DFT results

Compound; Symmetry; Case; Functional; Remark; Isotropic ¹¹B hyperfine coupling constant [MHz]; b(¹¹B) (A∥ = a + 2b) [MHz]
BN; F-43m; Mg on B's site next to a vacancy of B, charge -1, spin 1/2, about C1 symmetry, nucleus: B with 4 N at 1.51 to 1.58 Å, 1.51 Å from the atom with the most spin; r2SCAN on HSE06 geometries; "the ground state is unsure; in a test radical the isotropic part was over 25% off the all-electron value"; -19.5; 2.29